Calculated properties

rev-vdW-DF2 gives TiPt3Se8 (titanium platinum selenide) (P2/m) a heat of formation of -0.52 eV/atom.
DFT (r2SCAN) predicts that silicon incorporated on the carbon sublattice (site 1 of 3) in Hf5TiC3N3 (P3m1) (site fraction 1/9) (remark: doubtful) has an energy of substitution of 3.13 eV.
BEEF-vdW gives ZrNi2Ge3 (zirconium nickel germanide) (I4/mmm) an electronic DOS in a window of about ±0.4 eV centered on the Fermi energy of 0.416 states/eV per atom.
HSE06+D3(BJ) gives a neutral tellurium vacancy in ZrNbSe2Te2 (P2/m) (24-atom host supercell) an electronic DOS in a window of about ±0.4 eV centered on the Fermi energy of 0.344 states/eV per atom.
hybrid DFT (HSE06) gives germanium incorporated on the silver sublattice (site 1 of 2) in Ag3PS4 (Pmn21) (site fraction 1/12) (remark: doubtful: it includes the strain energy of another functional's geometry) an energy of substitution of 1.80 eV.
DFT (r2SCAN) gives a neutral P vacancy (site 6 of 6) in InAl3B2P6 (P3m1) (36-atom cell, from the pure elements) a ΔEf of 0.68 eV.
DFT-PBEsol predicts that a neutral nitrogen vacancy (site 3 of 4) in Zr3WN6 (zirconium tungsten nitride) (Cmc21) (40-atom supercell, referenced to the pure elements) has a ΔEf of 2.49 eV.
DFT (r2SCAN) predicts that the (11-20) surface of ZrAuIn (P63mc) (11.4 Å film) has an electronic DOS in a window of about ±0.2 eV centered on the Fermi energy of 0.775 states/eV per atom.
DFT-PBEsol predicts that the (110) surface plane of ScZrRuIr intermetallic (F-43m) (6.8-Å-thick slab) has a specific surface energy of 2.25 J m-2.
DFT (r2SCAN) gives the (010) surface plane of Sc3As2 (scandium arsenide) (Pnma) (7.7-Å-thick slab) a ⟨dNN⟩ of 2.689 Å, a height difference between the highest and lowest nuclei in the film of 6.104 Å and a minimum nearest-neighbour distance of 2.652 Å.
HISS+SOC predicts that the (010) surface of Bi2InS4I (C2/m) (7.9 Å film) has an E_vac − E_CBM of 4.25 eV.
DFT-PBEsol predicts that the (111) surface plane of La6NiSn2 intermetallic (Fm-3m) (11.7-Å-thick slab) has an electronic DOS in a window of about ±0.2 eV centered on the Fermi energy of 1.391 states/eV per atom.
DFT (r2SCAN) gives neutral palladium on the iron site (site 1 of 3) in Fe3PdNi4 intermetallic (Pmma) (32-atom supercell, referenced to the pure elements) a ΔEf of 0.41 eV.
DFT-PBEsol predicts that Mg2CdZn2S5 (I-4m2) has a computed band gap Eg of 2.19 eV.
TASK predicts that the (100) surface plane of YCuSb2 (yttrium copper antimonide) (P4/nmm) (4.3-Å-thick slab) (remark: doubtful) has a WF of 4.04 eV.
TASK gives the (110) surface of Ag2ClBr (I-42d) (4.2 Å film) a computed smallest valence-to-conduction band gap at the same k-point of 3.465 eV.
DFT (r2SCAN) gives Ti3MoC4 (titanium molybdenum carbide) (R-3m) an electronic DOS in a window of about ±0.4 eV centered on the Fermi energy of 0.278 states/eV per atom.
SevenNet-0+D3(BJ) (machine-learned potential) predicts that LaSbO4 (C2/c) has a heat of formation of -2.47 eV/atom.
DFT-PBEsol predicts that a neutral Si vacancy (next to 4 Si) in GeSi2 (P63/mmc) (36-atom cell, Si-rich) has a ΔEf of 3.14 eV.
r²SCAN+rVV10 predicts that nitrogen incorporated on the oxygen sublattice (site 1 of 3) in Sr2CoReO6 (strontium cobalt rhenium oxide) (P21/c) (site fraction 1/24) (remark: not the ground state) has a total spin magnetic moment of the cell of 9 μB and a largest local spin magnetic moment μ_spin of 2.596 μB.
HSEsol predicts that the (010) surface plane of GaAl2AsSb2 (Cm) (8.5-Å-thick slab) has a VBM depth below vacuum of 5.35 eV.
DFT (r2SCAN) gives CuAgAl2S3Te (P1) (remark: doubtful) a direction-averaged hole mass mh (harmonic mean) of 0.632 mₑ.
hybrid DFT (HSE06) gives zinc incorporated on the manganese sublattice (site 2 of 2) in CrMn3S6 (chromium manganese sulfide) (R-3) (site fraction 1/9) an electronic DOS in a window of about ±0.4 eV centered on the Fermi energy of 0.205 states/eV per atom, a spin polarisation near the Fermi level of 99.00 %, a total spin magnetic moment of the cell of 22 μB and a largest local spin magnetic moment μ_spin of 4.474 μB.
DFT (r2SCAN) gives molybdenum incorporated on the titanium sublattice in D022 TiAl3 (I4/mmm) (site fraction 1/9) a lattice parameter a of 3.815 Å, a unit cell dimension c of 8.534 Å, a ⟨dNN⟩ (dopant site, 12-fold coordination) of 2.805 Å and a volume change per atom of -0.764 %.
HSEsol predicts that the (100) surface of MoIr2 (Pnma) (9.5 Å film) has a WF of 4.97 eV.
AM05 predicts that the (100) surface of MnAg3Se4 (I-42m) (8.8 Å film) has a magnetic moment of 0.26 μB/atom.
HSE06+D3(BJ) predicts that a neutral sulfur vacancy in Hf3SSe3Te2 (P3m1) (36-atom host supercell) has an electronic DOS in a window of about ±0.4 eV centered on the Fermi energy of 0.199 states/eV per atom.
DFT (r2SCAN) gives antimony incorporated on the germanium sublattice in La2Rh3Ge (lanthanum rhodium germanide) (P63/mmc) (site fraction 1/6) an electronic DOS in a window of about ±0.4 eV centered on the Fermi energy of 0.646 states/eV per atom.
DFT-PBEsol predicts that platinum incorporated on the cobalt sublattice in NaYCo4O8 (sodium yttrium cobalt oxide) (F-43m) (site fraction 1/8) (remark: doubtful: the moment doesn't fit the electron count, so bands are partly filled on this k-mesh) has a total spin magnetic moment of the cell of 0.569 μB and a largest local spin magnetic moment μ_spin of 0.105 μB.
DFT-PBEsol predicts that the (110) surface plane of Y2Ni3 intermetallic (Cmce) (4.4-Å-thick slab) has a WF of 3.31 eV.
hybrid DFT (HSE06) gives Ba2SrFe2SnO9 (P-3m1) an average volume per atom of 12.6 A^3/atom.
DFT-PBEsol predicts that a neutral copper vacancy in Rh3CuAl4 intermetallic (Pmmm) (32-atom supercell, referenced to the pure elements) has a ΔEf of 0.44 eV.